Simulation summary

KIn2ClBr2 [I4/mmm], Rb substituting for K, 1 in 5; r2SCAN; median energy of optical excitations: 5.047 eV
polar orthorhombic hafnium dioxide [Pca21]; r2SCAN; median energy of optical excitations: 9.829 eV